{"formula": "Sc3 Se6 Y1", "sg": "P2₁/m", "xc": "r2SCAN", "distance between the nearest scandium and selenium atoms [angstrom]": 2.62, "distance between the nearest yttrium and selenium atoms [angstrom]": 2.87}
{"formula": "Ir1 Ti2 Zn1", "sg": "P4/mmm", "xc": "r2SCAN", "distance between the nearest titanium and iridium atoms [angstrom]": 2.69, "distance between the nearest titanium and zinc atoms [angstrom]": 2.69}
{"formula": "dithallium tritelluride", "sg": "Cc", "xc": "r2SCAN+rVV10", "smallest tellurium–tellurium separation d_min [angstrom]": 2.83, "distance between the nearest thallium and tellurium atoms [angstrom]": 3.30}
{"formula": "Ba2 Pd4 Rh1 Sb3", "sg": "P4̄m2", "xc": "r2SCAN", "distance between the nearest palladium and antimony atoms [angstrom]": 2.67, "distance between the nearest rhodium and palladium atoms [angstrom]": 2.67, "distance between the nearest barium and rhodium atoms [angstrom]": 3.51}